Simulation summary

## low quartz (silica), osmium-for-silicon substitution, net magnetization 3 μB (q = -1), 2 μB (q = -2), metastable geometry for q = -1
HISS results
remark: such barriers missed their lab check, and real ones can be far lower
classical e⁻ capture barrier (CCD curve crossing, q_initial = -1): 0.83 eV
non-radiative electron-capture barrier by Marcus theory, starting from charge state -1: 0.35 eV

## reaction of WF6 with H2O2 to form W(OOH)F5 and HF in the gas phase
transition-state theory with Eckart tunneling on ωB97M-V//ωB97X-D3(BJ) results
remark: this method missed its lab check on rates
log10 of the reaction efficiency k/k_coll at 100 °C in the high-pressure limit: -15.7
log10 of the reaction efficiency k/k_coll at 200 °C in the high-pressure limit: -13.4
log10 of the reaction efficiency k/k_coll at 300 °C in the high-pressure limit: -11.8
log10 of the reaction efficiency k/k_coll at 400 °C in the high-pressure limit: -10.7

## RuO2 adsorbed on Ru/Si-terminated CsCl-type RuSi(110)
RPBE//rev-vdW-DF2 results
remark: the same calculation in rev-vdW-DF2 missed its lab check on binding energies; the surface itself rearranges
G_ads (harmonic), 10 Pa, 200 °C: -2.17 eV
G_ads (harmonic), 10 Pa, 300 °C: -1.89 eV
G_ads (harmonic), 10 Pa, 400 °C: -1.60 eV

## perovskite BaZrO3 with 4 Ca for Ba in 8 formula units, one quasi-random cell, stress-free, space group Pm, pseudocubic axes a ≤ b ≤ c
LDA results
remark: not checked against measurements; the perovskite cell's tilts and polarity may come from its cation order; includes local shifts around the defects
mean polar displacement Δ_Zr along a: 0.038 Å
average polar displacement of Zr along b: 0.019 Å
polar displacement parallel to c averaged over zirconium sites: 0.000 Å

## monoclinic hafnium oxide, interstitial hydrogen atom adjacent to a missing hafnium atom, charge state -1
r²SCAN results
remark: such values missed their lab check, which had only other elements; the frozen core may make Hf's shifts 10 to 20% too large
initial-state ΔBE(Hf 4f) vs. defect-free crystal (single atom at r = 3.0 Å from defect center): 0.10 eV
initial-state ΔBE(Hf 4f) vs. defect-free crystal (single atom at r = 3.3 Å from defect center): -0.44 eV
initial-state ΔBE(Hf 4f) vs. defect-free crystal (single atom at r = 3.4 Å from defect center): -0.11 eV
initial-state ΔBE(Hf 4f) vs. defect-free crystal (single atom at r = 3.6 Å from defect center): -0.35 eV
initial-state ΔBE(Hf 4f) vs. defect-free crystal (single atom at r = 3.7 Å from defect center): -0.13 eV
initial-state ΔBE(Hf 4f) vs. defect-free crystal (single atom at r = 3.9 Å from defect center): -0.29 eV

## Bi on N's site in free-standing monolayer h-BN
HSE06 results
remark: such sites, shapes and spins missed their lab check
net magnetic moment from spin at q = -1: 1 μ_B
Bi–B bond length to the nearest neighbor (q = -1): 2.35 Å
Q_B(Bi) at q = -1: -0.10 e

## gaseous Zn(NEtMe)2⁻, doublet, anion of: bis(ethylmethylamido)zinc
ωB97X-D3(BJ) results
remark: the ion is at best metastable
smallest zinc–nitrogen internuclear separation (central atom to ligand): 1.930 Å
maximum Zn–N distance (central atom to ligand): 1.964 Å
nitrogen–zinc–nitrogen angle: 114 degrees

## amorphous WO3, OH coverage 4.1 nm⁻² (native WOx model), reaction Ru(tmm)(CO)3 → Ru(tmm)(CO)2* + CO (Ru(tmm)(CO)3 = tricarbonyl(trimethylenemethane)ruthenium) at a full inhibitor layer of butylphosphonic acid (bound by BuPO3H2 + OH* → PC4H10O3* + H2O; 1.4 per nm²), 1.46 nm² surface unit cell, gas-phase pressure of 10 Pa
transition-state theory on HSE06-D3(BJ)//r2SCAN+rVV10 results
remark: not checked against measurements; an unconfirmed saddle; one patch of a glass that a learned potential made; with estimated vibrations
base-10 logarithm of the per-site net rate in s⁻¹ at 150 °C, assuming no competing reactions: -12.6
base-10 logarithm of the per-site net rate in s⁻¹ at 250 °C, assuming no competing reactions: -10.3
base-10 logarithm of the per-site net rate in s⁻¹ at 350 °C, assuming no competing reactions: -8.8